{"formula": "C3 Mo1 Ta3 W2", "sg": "P3m1, trigonal", "xc": "WC", "average DOS within approximately ±0.2 eV of the Fermi level [states/eV per atom]": 0.327}
{"formula": "Au1 Pt4 Zn3", "sg": "I4/mmm, tetragonal", "xc": "DFT-PBEsol", "average DOS within approximately ±0.2 eV of the Fermi level [states/eV per atom]": 0.305}